First-principles data

## TiN(111) with θ(O) = 1 at the next N sites and θ(H) = 1/3 on top of the O, reaction O-H* + Hf(NMe2)4 → O-Hf(NMe2)3* + HNMe2 (with further changes of bonds; Hf(NMe2)4 = tetrakis(dimethylamido)hafnium), supercell area of 0.93 nm²
RPBE//r2SCAN+rVV10 results
remark: not checked against measurements; other bonds change too; the gaseous product is hardly bound there
ΔE_r for forming the adsorbed products from the non-interacting reactants: 0.25 eV

## reaction HCOOH* → HCO* + OH* on Ru(0001) precovered with 1.9 (EtCp) per nm², A = 1.59 nm²
RPBE//rev-vdW-DF2 results
remark: not checked against measurements; an adsorbed state may be short-lived
reaction energy for separately adsorbed reactants and products: 0.26 eV